DFT results

trigonal TiPbAs₂O₈ (P3̄)
functional: optB86b-vdW
remark: doubtful
mean electron mass: 2.51 electron masses

WTiO4 (I41md), +2.4% biaxial strain in the (001) plane
functional: r²SCAN
remark: doubtful
energy relative to the unstrained cell: 14.11 meV/atom

tetragonal Bi₄AgNi (P4/mmm)
functional: r²SCAN
density: 10.39 g/cm³
mean distance to the nearest neighbour: 2.914 Å
lattice constant a: 4.787 Å
lattice constant c: 6.992 Å
mean distance from the Bi site to its 9 nearest neighbours: 3.182 Å

LiO2I (P42/ncm)
functional: PBEsol+D3
remark: without LO-TO splitting
top optical phonon: 604 cm⁻¹

monoclinic C₃H₃BrN₂S₃ (P2₁/m)
functional: HSE06+D3(BJ)
computed band gap: 2.32 eV

tetragonal FeCaSrBaS₆ (P4₂/mmc)
functional: HISS
largest spin moment on one atom: 3.083 μB

monoclinic SbSc₃Se₆ (P2₁/m)
functional: rev-vdW-DF2
volume: 23.6 Å³ per atom

FrAgSnCl2F4 (C2), +1.6% biaxial strain in the (001) plane
functional: HSE06
mean electron mass: 0.58 electron masses

monoclinic WMnBa₂O₆ (C2/m), at the lattice parameters of Sr₂MnWO₆
functional: HSE06
net moment: 0.50 μB per atom

tetragonal FeAs (I4₁md)
functional: PBEsol+SOC
net moment: 0.85 μB per atom

cubic HgZnRb₂F₆ (Fm3̄m)
functional: LDA
volume: 15.3 Å³ per atom

orthorhombic RhKGeS₄ (Imma), at the lattice parameters of AgRhGeS₄
functional: PBEsol
onset of strong absorption (10 per μm): 1.837 eV
reflectance at 589 nm: 37.73 %
refractive index at 589 nm: 3.938
extinction coefficient at 589 nm: 0.956
refractive index at 193 nm: 2.162
extinction coefficient at 193 nm: 1.830

tetragonal Al₄Co₅Mn (P4/mmm), external pressure of 5 GPa
functional: PBEsol
reflectance at 589 nm: 54.47 %
refractive index at 589 nm: 3.145
extinction coefficient at 589 nm: 3.232
refractive index at 193 nm: 2.078
extinction coefficient at 193 nm: 2.017

PdPtNiGa (P4/nmm)
functional: MACE-MPA-0 (machine-learned potential)
volume: 13.9 Å³ per atom

monoclinic MoSnSe₃Te (Pm)
functional: r2SCAN+rVV10
computed band gap: 0.00 eV

orthorhombic BeCaSrP₂ (Cmc2₁)
functional: r²SCAN
computed band gap: 1.06 eV

BiSb3SeTe5, sheet, +1% uniaxial strain in its plane, at right angles to a shortest lattice vector
functional: PBEsol
remark: doubtful
ionization potential: 5.01 eV

MnP-type MoAs (Pnma), +2% (001) biaxial strain
functional: HSE06
computed band gap: 0.00 eV

rhombohedral In₂Cu₂Pd₃ (R3̄m), +1% equibiaxial strain in (0001), other strain components zero
functional: HSEsol
computed band gap: 0.00 eV

tetragonal AlZn₇Eu₂ (P4̄m2)
functional: PBEsol
remark: doubtful
density of states within about 0.2 eV of the Fermi level: 1.168 states/eV per atom
spin polarisation near the Fermi level: 55.08 %

ScPO4 (P6222)
functional: PBEsol
remark: doubtful
mean electron mass: 3.03 electron masses

Sn2SeTe (Cm), -0.5% uniaxial strain along [100]
functional: r2SCAN+rVV10
longest distance from Te to its first shell of neighbours: 3.386 Å
mean transverse strain: 0.076 %

PtSe5SF2 (P1)
functional: rev-vdW-DF2
hole mass (harmonic mean over directions): 0.695 m_e

TaP (Cmcm), +2% biaxial strain in the (001) plane
functional: v2-sregTM
reflectance at 589 nm: 48.94 %
refractive index at 589 nm: 3.493
extinction coefficient at 589 nm: 2.679
refractive index at 193 nm: 2.259
extinction coefficient at 193 nm: 2.630